Q: What does ωB97M-V//ωB97X-D3(BJ) give for gaseous Cu(acac)(thf) (name: (acetylacetonato)(tetrahydrofuran)copper)?
A: The weight of Cu-centered 3d orbitals in the vertical-ionization hole orbital is 59 %, the weight of O-centered 2p orbitals in the vertical-ionization hole orbital is 28 %, the weight of Cu-centered 4s orbitals in the vertical-ionization hole orbital is 5 %, the weight of C-centered 2p orbitals in the vertical-ionization hole orbital is 4 % and the RMS radius of the orbital vacated by vertical ionization is 1.6 angstrom.